When solid In(C8H18PS2)3 (C8H18PS2 has SMILES CC(C)CP(=S)([S-])CC(C)C) (molecular crystal, space group R-3, 2 formula units per primitive cell) is calculated with r2SCAN+rVV10//rev-vdW-DF2 (remark: the same calculation in rev-vdW-DF2 missed its lab check on differences between like compounds), the static sublimation energy (no vibrations) is 205.7 kJ/mol and the sublimation enthalpy at 298 K is 202.9 kJ/mol.
When the reaction Al(N(CH3)2)2(CH3)* → Al(N(CH3)2)(CH3)* + N(CH3)2* on Al-terminated Al3Ti(110) precovered with 8.6 C per nm² (1.4 nm² cell) is calculated with r2SCAN+rVV10//rev-vdW-DF2 (remark: this method puts whole depositions too far uphill; the surface itself rearranges; the layer rearranges into a lower form than its reference; the layer has a lower arrangement that the search missed; may include a further rebuilding of the surface), the reaction energy (each species adsorbed separately) is -0.51 eV.
We ran r2SCAN on r2SCAN+rVV10 geometries on a Cl atom (in ClH2Si; bonded to Si, and to Cu of the surface) of reacted SiH2Cl2 (split into ClH2Si (on Cu) and Cl (on Cu)) on pristine copper (100) substrate (coverage 0.99 per nm²) (remark: other products may be lower) and found that its Bader charge of Cl (ground state) is -0.73 e, its Bader charge of Cl (with the core hole, counting its charge) is -0.10 e and its adsorbate's gain of Bader electrons with the core hole (which overstates the charge transfer) is 0.64.
We ran transition-state theory on HSE06//r2SCAN+rVV10 with r2SCAN+rVV10's prefactor on a single In adatom on monolayer 1T-HfS2 (remark: the same calculation in r2SCAN+rVV10 missed its lab check on barriers; the program warned about an electronic state; may depend on the cell and k-mesh) and found that its rate per path of hopping in the easiest direction (25 °C) is 3.3e+10 s⁻¹.
We ran RPBE//rev-vdW-DF2 on Si3H8 adsorbed on Si-terminated NbSi2(10-12) precovered with 9.1 Cl per nm² (1.53 nm² cell) (remark: the same calculation in rev-vdW-DF2 missed its lab check on clean surfaces; the surface itself rearranges; an adsorbed state may be short-lived; it may split as it lands; the layer has a lower arrangement that the search missed; the search may have missed a lower arrangement of the layer; may include a further rebuilding of the surface; it binds differently on the clean surface) and found that its change in adsorption energy from the clean surface (positive if weaker) is 0.50 eV.
We ran optB88-vdW//rev-vdW-DF2 on the reaction Al(C2H5)2(hfac)* → Al(C2H5)(hfac)* + C2H5* on Al/Cu-terminated η2-CuAl(001) (axes b < c < a) (hfac: hexafluoroacetylacetonate) (remark: the same calculation in rev-vdW-DF2 missed its lab check) and found that its activation barrier from the adsorbed reactant is 0.60 eV and its energy of the transition state relative to the gas-phase reactant is -2.56 eV.
When N on O's site next to Sr on Hf's site in HfZrO4 (Pc) (polar orthorhombic phase, Hf and Zr in alternate (001) planes, charge 0, spin 1/2, on the O site with 2 Hf and 1 Zr at a mean 2.11 Å, about C1 symmetry) is calculated with DD-PBE0 on HSE06 geometries, the net spin on all the Hf atoms is 0.01 electrons, the net spin on all the N atoms is 0.74 electrons, the net spin on all the O atoms is 0.26 electrons, the net spin on all the Sr atoms is 0.00 electrons and the net spin on all the Zr atoms is 0.00 electrons.
When the reaction Rh(acac)(cod)* → Rh(cod)* + acac* on Rh(111) precovered with 5.1 O per nm² (1.57 nm² cell, acac: acetylacetonate, cod: 1,5-cyclooctadiene) is calculated with r2SCAN+rVV10//rev-vdW-DF2 (remark: the same calculation in rev-vdW-DF2 missed its lab check on clean surfaces' barriers; DFT didn't follow the whole path; the slab's lower magnetic state isn't used; the clean surface's value is doubtful), the energy of the transition state less that on the clean surface, both relative to the gas is 0.60 eV.
When the Cu-Ca pair (Cu$_{i}$–Ca$_{Al}$) in alpha-Al$_{2}$O$_{3}$ (charge +2, spin 1, about C1 symmetry) is calculated with PBEsol on HSE06 geometries, the net spin on all the Al atoms is 0.01 electrons, the net spin on all the Ca atoms is 0.00 electrons, the net spin on all the Cu atoms is 0.87 electrons and the net spin on all the O atoms is 1.12 electrons.
When an ordered monolayer of the amine C8H19N (R-NH2 → RNH2*, R = octyl) on bare Al(111) (4.15 molecules per nm², 2 per cell) is calculated with rev-vdW-DF2 (remark: this kind of calculation missed its lab check; such changes were mostly too negative; a thicker slab binds a little more weakly; its size may be too small, as electrons may leak into the layer), the change in work function on coating is -2.48 eV.
When a Ga atom (with a share of the trapped electrons; neighbours O at 1.89, 1.91 and 1.99 Å; nearest metal Zn at 2.37 Å; 4.7 Å from the defect) at interstitial H (charge -1; as a hydroxyl; nearest metals Zn at 2.4 Å, Zn at 2.5 Å, Zn at 2.6 Å, Zn at 2.6 Å and Ga at 3.2 Å) in Ga-Zn-O in the amorphous phase (Ga:Zn at. ratio 1:2) is calculated with r2SCAN (remark: a learned potential made the glass; metals trap two of the electrons, and in HSE06 such forms are almost never as stable as charge +1; includes a lasting rearrangement of the glass), the gain of s electrons in the atom's sphere (relative to the same atom without the defect) is 0.15.
When an O atom (bonded to 3 Ga; 2.70 Å from the defect) at interstitial H (charge +1; as a hydroxyl; nearest metals Ga at 2.4 Å, Ga at 2.5 Å, Ga at 2.5 Å, Ga at 2.6 Å and Ga at 3.0 Å) in amorphous Ga2O3 is calculated with r2SCAN (remark: such values missed their lab check; a learned potential made the glass), the quadrupole coupling C_Q of ¹⁷O is 6.56 MHz and the field-gradient asymmetry η is 0.14.